First-principles data

Q: What does B2GP-PLYP-D3(BJ)//ωB97X-D3(BJ) give for the gas-phase dissociative ionization e⁻ + PHEt → PH⁺ + C2H5 + 2 e⁻ (remark: not checked against measurements)?
A: The thermodynamic threshold energy at 0 K is 12.75 eV.